Calculated properties

solution-phase oxidation by HO2⁻ of the Ge–Si linkage in Ge(OH)2F–SiH3 (a cluster mimicking SiGe, with water as solvent), 1 M etchant, +3 explicit H2O, multi-step oxidation by ωB97M-V/SMD//B3LYP-D4 (remark: this method missed its lab check) => electronic complexation energy (reactant complex minus separated reactants) -67.0 kJ mol⁻¹, first-intermediate (adduct) electronic energy relative to the free reactants -95.8 kJ mol⁻¹, electronic energy of the second transition state relative to the separated reactants (Si-O forms and Ge-O breaks) -63.0 kJ/mol, electronic energy of the second intermediate relative to the separated reactants (with the bond whole) -79.9 kJ/mol, electronic energy ΔE of the third TS (rupture of the Ge–Si bond) measured from the isolated reactants -76.7 kJ mol⁻¹, electronic energy of the third intermediate relative to the separated reactants (with the bond broken and nothing in its place) -151.2 kJ/mol
the aqueous cleavage of the In-O bond of In(OH)2(H2O)-OGa(OH)2(H2O) (a cluster model of an oxide of In, Ga, Zn or Sn, such as IGZO or ITO) by H2O2 (keeping its O-O bond), 3 further explicit waters, etchant at 1 mol/L, a path on which the metal first binds the new group by ωB97M-V/SMD//B3LYP-D4 (remark: this method missed its lab check; includes the metal's uptake of water; the metal may hold too few waters; forms with a further bridge, which can be much lower, were left out) => electronic complexation energy (reactant complex minus separated reactants) -105.5 kJ mol⁻¹, electronic energy of the first saddle point (In–O bond formation) measured from the separated reactants -95.7 kJ mol⁻¹, electronic energy change from the separated reactants to the first intermediate (metal bearing a new group other than water, bond still intact) -106.9 kJ mol⁻¹, ΔE(TS2, 2 H transfers) relative to separated reactants -75.0 kJ mol⁻¹, electronic energy of the second intermediate (bond intact, new non-water ligand on the metal) relative to separated reactants -113.5 kJ mol⁻¹, electronic energy ΔE of the third TS (rupture of the In–O bond) measured from the isolated reactants -69.9 kJ mol⁻¹
Si nitride Si-N scission by H3PO4 (Si(OH)3-NH2 cluster, aqueous phase), 1 further explicit water, etchant at 1 mol/L, associative path by ωB97M-V/SMD//B3LYP-D4 (remark: this method missed its lab check) => electronic complexation energy (reactant complex minus separated reactants) -80.0 kJ mol⁻¹, electronic energy of the first saddle point (Si–O bond formation) measured from the separated reactants -75.2 kJ mol⁻¹, electronic energy of the intermediate (IM, adduct) relative to the separated-reactant asymptote -117.7 kJ mol⁻¹, ΔE(TS2, Si–N cleavage + H transfer) vs. separated reactants -74.6 kJ mol⁻¹, ΔE_elec of the product complex vs. separated reactants -149.9 kJ mol⁻¹
the aqueous cleavage of the Si-O bond of Si(CH3)3-OSi(OH)3 (a cluster model of a silylated oxide or low-k film) by water (helped by H2SO4), 3 further explicit waters, etchant at 1 mol/L, its parts already together, direct path with no adduct by ωB97M-V/SMD//B3LYP-D4 (remark: this method missed its lab check) => electronic complexation energy (reactant complex minus separated reactants) -52.8 kJ mol⁻¹, electronic energy of the transition state relative to the separated reactants (Si-O forms, Si-O breaks and H transfer) 21.3 kJ/mol, ΔE_elec of the product complex vs. separated reactants -36.5 kJ mol⁻¹
aqueous cleavage of the Si-O bond of Si(OH)3-OAl(OH)3⁻ (a cluster model of a silicate of Al) by HF2⁻, 3 extra explicit H2O, [etchant] = 1 M, associative pathway by ωB97M-V/SMD//B3LYP-D4 (remark: this method missed its lab check; continuum solvation is poor at so high a charge; includes the metal's uptake of water; the metal may hold too few waters; forms with a further bridge, which can be much lower, were left out) => electronic complexation energy (reactant complex minus separated reactants) -83.6 kJ mol⁻¹, electronic energy of the first saddle point (Si–F bond formation) measured from the separated reactants -25.1 kJ mol⁻¹, first-intermediate (adduct) electronic energy relative to the free reactants -32.8 kJ mol⁻¹, ΔE(TS2, 2 H transfers) relative to separated reactants -15.0 kJ mol⁻¹, relative electronic energy of the second intermediate (adduct, separated reactants set to zero) -55.1 kJ mol⁻¹, electronic energy ΔE of the third TS (rupture of the Si–O bond) measured from the isolated reactants -46.4 kJ mol⁻¹
solution-phase Si-Si bond oxidation of Si(OH)2F-SiH3 (Si cluster model, oxidizer: H2O2, solvent: water), 1 M etchant, +3 explicit H2O, multi-step oxidation by ωB97M-V/SMD//B3LYP-D4 (remark: this method missed its lab check) => electronic complexation energy (reactant complex minus separated reactants) -42.8 kJ mol⁻¹, relative electronic energy of TS1 (Si–O formation and H transfer, separated reactants set to zero) -14.0 kJ mol⁻¹, electronic energy of the intermediate (IM, adduct) relative to the separated-reactant asymptote -16.1 kJ mol⁻¹, electronic energy of the second transition state relative to the separated reactants (Si-O forms, Si-Si breaks, O-O breaks and H transfer) 23.5 kJ/mol, ΔE_elec of the product complex vs. separated reactants -598.4 kJ mol⁻¹
the aqueous cleavage of the Si-O bond of Si(OH)3-OCH3 (a cluster model of deposited SiO2) by water, 3 further explicit waters, in pure water, associative path by ωB97M-V/SMD//B3LYP-D4 (remark: this method missed its lab check) => electronic complexation energy (reactant complex minus separated reactants) -42.9 kJ mol⁻¹, electronic energy of the first saddle point (Si–O bond formation) measured from the separated reactants 2.7 kJ mol⁻¹, first-intermediate (adduct) electronic energy relative to the free reactants 0.4 kJ mol⁻¹, ΔE(TS2, 3 H transfers) relative to separated reactants 31.7 kJ mol⁻¹, relative electronic energy of the second intermediate (adduct, separated reactants set to zero) -9.9 kJ mol⁻¹, electronic energy ΔE of the third TS (rupture of the Si–O bond) measured from the isolated reactants -0.2 kJ mol⁻¹
Si–O bond cleavage in Si(OH)F2-OSiH3 (a cluster model of SiO2) by H2PO4⁻ in aqueous solution, 3 extra explicit H2O, [etchant] = 1 M, associative pathway by ωB97M-V/SMD//B3LYP-D4 (remark: this method missed its lab check) => electronic complexation energy (reactant complex minus separated reactants) -54.2 kJ mol⁻¹, electronic energy of the first saddle point (Si–O bond formation) measured from the separated reactants -56.6 kJ mol⁻¹, electronic energy of the intermediate (IM, adduct) relative to the separated-reactant asymptote -71.4 kJ mol⁻¹, ΔE(TS2, Si–O cleavage + H transfer) vs. separated reactants -16.3 kJ mol⁻¹, ΔE_elec of the product complex vs. separated reactants -46.7 kJ mol⁻¹
Si–N bond scission by aqueous HF/CH3COOH in the SiN_x model cluster Si(NH2)3-N(SiH3)2, 3 more waters included explicitly, 1 mol dm⁻³ etchant with its components already associated, proceeds associatively by ωB97M-V/SMD//B3LYP-D4 (remark: this method missed its lab check) => electronic complexation energy (reactant complex minus separated reactants) -72.4 kJ mol⁻¹, electronic energy of the first saddle point (Si–F bond formation) measured from the separated reactants -67.7 kJ mol⁻¹, first-intermediate (adduct) electronic energy relative to the free reactants -124.6 kJ mol⁻¹, electronic energy of TS2 (H transfer) relative to the separated reactants -122.2 kJ mol⁻¹, relative electronic energy of the second intermediate (adduct, separated reactants set to zero) -144.7 kJ mol⁻¹, relative electronic energy of TS3 (Si–O bond forming, separated reactants = 0) -120.8 kJ mol⁻¹
aqueous oxidation of the Si-Si bond of SiH(SiH3)2-SiH3 (a cluster model of silicon) by H2O2 with F⁻, nonconcerted oxidation, 3 additional explicit H₂O, 1 M preformed etchant complex by ωB97M-V/SMD//B3LYP-D4 (remark: this method missed its lab check) => electronic complexation energy (reactant complex minus separated reactants) -31.8 kJ mol⁻¹, E_el(TS1) − E_el(separated reactants) for Si–O bond formation with 2 H transfers 33.4 kJ mol⁻¹, electronic energy of the intermediate relative to the separated reactants (with the bond whole) 21.5 kJ/mol, electronic energy of the second transition state relative to the separated reactants (Si-O forms, Si-Si breaks, O-O breaks and H transfer) 57.7 kJ/mol, ΔE_elec of the product complex vs. separated reactants -509.9 kJ mol⁻¹
aqueous cleavage of the Si-Si bond of Si(OH)-Si at a corner of a ten-atom cage cut from silicon and capped with H, as on a (111) face (a cluster model of silicon) by water, pure water, 3 explicit water molecules added, via the associative pathway by ωB97M-V/SMD//B3LYP-D4 (remark: this method missed its lab check) => electronic complexation energy (reactant complex minus separated reactants) -33.3 kJ mol⁻¹, first-intermediate (adduct) electronic energy relative to the free reactants 39.3 kJ mol⁻¹, electronic energy of the post-cleavage intermediate Int2 (new ligand on the central atom) relative to the separated-reactant asymptote 55.3 kJ mol⁻¹, ΔE_elec of the third TS (2 H transfers) relative to the isolated reactants 65.0 kJ mol⁻¹, ΔE_elec of the product complex vs. separated reactants -100.0 kJ mol⁻¹
aqueous cleavage of the Hf-O bond of Hf(OH)3-OTi(OH)3 (a cluster model of doped or mixed HfO2) by HF, microsolvated by 3 extra waters, 1 mol/L etchant, metal binds the entering ligand first by ωB97M-V/SMD//B3LYP-D4 (remark: this method missed its lab check; includes the metal's uptake of water; the metal may hold too few waters; forms with a further bridge, which can be much lower, were left out) => electronic complexation energy (reactant complex minus separated reactants) -129.4 kJ mol⁻¹, electronic energy of the first saddle point (Hf–F bond formation) measured from the separated reactants -113.8 kJ mol⁻¹, electronic energy change from the separated reactants to the first intermediate (metal bearing a new group other than water, bond still intact) -174.9 kJ mol⁻¹, electronic energy of TS2 (H transfer) relative to the separated reactants -123.5 kJ mol⁻¹, electronic energy of the second intermediate (bond intact, new non-water ligand on the metal) relative to separated reactants -153.0 kJ mol⁻¹, electronic energy ΔE of the third TS (rupture of the Hf–O bond) measured from the isolated reactants -102.7 kJ mol⁻¹
the aqueous cleavage of the Si-N bond of Si(NH2)2F-NHSiH3 (a cluster model of silicon nitride) by water (helped by H2SO4), 3 further explicit waters, etchant at 1 mol/L, its parts already together, associative path by ωB97M-V/SMD//B3LYP-D4 (remark: this method missed its lab check) => electronic complexation energy (reactant complex minus separated reactants) -64.1 kJ mol⁻¹, electronic energy of the first saddle point (Si–O bond formation) measured from the separated reactants -60.1 kJ mol⁻¹, first-intermediate (adduct) electronic energy relative to the free reactants -111.3 kJ mol⁻¹, ΔE(TS2, 2 H transfers) relative to separated reactants -90.9 kJ mol⁻¹, relative electronic energy of the second intermediate (adduct, separated reactants set to zero) -134.9 kJ mol⁻¹, relative electronic energy of TS3 (Si–O bond forming, separated reactants = 0) -123.0 kJ mol⁻¹
the aqueous cleavage of the Al-N bond of [Al(OH)3-NH2]⁻ (a cluster model of AlN in an alkali) by HF with H3O⁺, 3 further explicit waters, etchant at 1 mol/L, its parts already together, a path on which the metal first binds the new group by ωB97M-V/SMD//B3LYP-D4 (remark: this method missed its lab check; includes the metal's uptake of water; the metal may hold too few waters) => electronic complexation energy (reactant complex minus separated reactants) -220.3 kJ mol⁻¹, E_el(TS1) − E_el(separated reactants) for Al–F bond formation with 3 H transfers -187.7 kJ mol⁻¹, E_el(intermediate) − E_el(separated reactants) with the bond intact and a new non-H2O ligand on the metal -254.0 kJ mol⁻¹, electronic energy of TS2 (Al-N bond cleavage) relative to the separated reactants -209.9 kJ mol⁻¹, ΔE_elec of the product complex vs. separated reactants -265.9 kJ mol⁻¹
Si–Si oxidation reaction between the ClO⁻ anion and the Si(OH)3–SiH3 molecular cluster model of silicon in water, 3 extra explicit waters, c(etchant) = 1 mol/L, oxidation in one step by ωB97M-V/SMD//B3LYP-D4 (remark: this method missed its lab check) => electronic complexation energy (reactant complex minus separated reactants) -58.7 kJ mol⁻¹, electronic energy of the transition state relative to the separated reactants (2 Si-O bonds form, Si-Si breaks and O-Cl breaks) -36.6 kJ/mol, ΔE_elec of the product complex vs. separated reactants -605.3 kJ mol⁻¹
hydrolytic cleavage of the tantalum–oxygen bond of the Ta2O5 model compound TaO(OH)2-OTaO(OH)2 facilitated by aqueous NH3, hydrolytic pathway, 1 M etchant, 3 added explicit waters by ωB97M-V/SMD//B3LYP-D4 (remark: this method missed its lab check; includes the metal's uptake of water; the metal may hold too few waters; forms with a further bridge, which can be much lower, were left out) => electronic complexation energy (reactant complex minus separated reactants) -182.2 kJ mol⁻¹, ΔE‡ for Ta–O cleavage relative to separated reactants -125.0 kJ mol⁻¹, ΔE_elec of the product complex vs. separated reactants -123.8 kJ mol⁻¹